First-principles data

According to DD-r2SCAN, mercury incorporated on the hafnium sublattice (Hg$_{\mathrm{Hf}}$) in m-HfO$_{2}$ (net spin 1 μB at charge +1 and 0 μB at charge 0) (remark: the host also self-traps holes; such values missed their lab check) has a vertical PL energy, valence band hole captured by the defect at q = 0 of 0.54 eV and a vertical photoionisation energy for hole release from charge state +1 of 2.74 eV.